| Formula | Symmetry | Case | Method | Remark | Highest Γ-point phonon frequency [cm-1] |
|---|---|---|---|---|---|
| MgAg2SnS4 | No. 121 | - | SevenNet-l3i5 (machine-learned potential) | without LO-TO splitting | 313 |
| InGaO3 | No. 54 | - | GGA-PBEsol | without LO-TO splitting | 801 |
| NbAgCu4 | No. 216 | - | r²SCAN | without LO-TO splitting | 355 |
| Ba2ReH7 | No. 8 | +1.6% biaxial strain in the (001) plane | GGA-PBEsol | without LO-TO splitting | 1982 |